Simulation summary

Ti5Si3 (P63/mcm), 0.2 at.% excess Ti / r2SCAN + dilute-defect thermodynamics (remark: this method missed its lab check on diffusion in compounds; uses lower magnetic states in which it wasn't relaxed) / effective activation energy for divacancy-mediated diffusion in the basal plane at 300 °C (formation + migration) 5.96 eV
Pd2Si (P-62m), 0.2 at.% excess Si / r2SCAN + dilute-defect thermodynamics (remark: this method missed its lab check on diffusion in compounds; a lower path may exist; may depend on the cell's size; the crystal distorts easily, so it may depend on the cell) / effective diffusion activation energy parallel to c at 300 °C, divacancy mechanism, including formation and migration terms 2.92 eV
tetragonal Al₃V (I4/mmm, tetragonal), off-stoichiometric, +0.2 at.% V, Strukturbericht D0_22 / PBEsol + dilute-defect thermodynamics (remark: the same calculation in r2SCAN missed its lab check on diffusion in compounds; a lower path may exist; uses lower magnetic states in which it wasn't relaxed) / effective diffusion activation energy parallel to c at 300 °C, divacancy mechanism, including formation and migration terms 6.27 eV